{"formula": "acetylacetone (enol) adsorbed on amorphous SiO2 with 4.1 F per nm²", "case": "coverage 0.69 × 10¹⁴ cm⁻², molecular state", "xc": "r²SCAN+rVV10", "remark": "not checked against measurements; one small patch, and a learned potential made the glass; the surface is metastable, as it has a lower form", "adsorption energy, negative when adsorption is favourable [eV]": -0.78}
{"formula": "bare Ru(0001)", "case": "methoxo(methyl)bis(methylcyclopentadienyl)hafnium adsorbed on a full inhibitor layer of bis(dimethylamino)dimethylsilane (bound by SiMe2(NMe2)2 → SiC6H17N2* + ½ H2; 1.9 per nm²), less one molecule per cell,, 1.57 nm² cell", "xc": "r²SCAN+rVV10", "remark": "not checked against measurements", "energy of molecular adsorption, with negative values meaning bound [eV]": -1.43}
{"formula": "low-density amorphous InGaZnO4 (5.53 g/cm³)", "case": "O atom (bonded to 3 Ga; 2.87 Å from the defect) at an O vacancy (charge +2; the missing O was bonded to 1 In, 1 Ga and 1 Zn; nearest metals Zn at 2.4 Å, In at 2.5 Å, Ga at 2.7 Å, Zn at 3.0 Å and In at 3.2 Å)", "xc": "LAK on r²SCAN geometries", "remark": "such values missed their lab check; a learned potential made the glass", "¹⁷O C_Q [MHz]": -3.78}
{"formula": "gas-phase dissociative ionization e⁻ + nBuOH → CH3CH2CH2CHOH + H⁺ + 2 e⁻", "case": "parent molecule: 1-butanol", "xc": "ωB97M-V//ωB97X-D3(BJ)", "thermochemical onset at 0 K [eV]": 17.44}